orthorhombic Ni9FeSn2 [Immm, no. 71]
functional: PET-OMat-S (machine-learned potential)
bulk modulus B: 168 GPa

trigonal SrPtTeO6 [P312, no. 149]
functional: MACE-MPA-0 (machine-learned potential)
bulk modulus B: 94 GPa

orthorhombic La3LuSe4F4 [Imm2, no. 44]
functional: PET-MAD-S 1.6 (machine-learned potential)
bulk modulus B: 44 GPa

orthorhombic Ru2RhNiAl4 [Pmm2, no. 25]
functional: DFT-PBEsol
bulk modulus B: 204 GPa

orthorhombic Mg2ZrGeN4 [Pmn2_1, no. 31]
functional: DFT-PBEsol
bulk modulus B: 138 GPa

rhombohedral CsScTe2 [R3m, no. 160]
functional: PET-OMat-S+D3(BJ) (machine-learned potential)
bulk modulus B: 32 GPa

trigonal ordered Na0.5Li0.5BeP [P-3m1, no. 164]
functional: PET-OMat-S (machine-learned potential)
bulk modulus B: 55 GPa

trigonal Bi2STeI2 [P3m1, no. 156]
functional: PET-MAD-S 1.6+D3(BJ) (machine-learned potential)
bulk modulus B: 20 GPa

rhombohedral La2Ge2Te [R-3m, no. 166]
functional: DFT-PBEsol
bulk modulus B: 64 GPa

orthorhombic ordered Zr2Se0.25S0.75 [Imm2, no. 44]
functional: DFT-PBEsol
bulk modulus B: 125 GPa

rhombohedral RbZn4P2Bi [R-3m, no. 166]
functional: PET-MAD-S 1.6 (machine-learned potential)
bulk modulus B: 47 GPa

orthorhombic Zr2HgN [Cmcm, no. 63]
functional: PET-OMat-S (machine-learned potential)
bulk modulus B: 132 GPa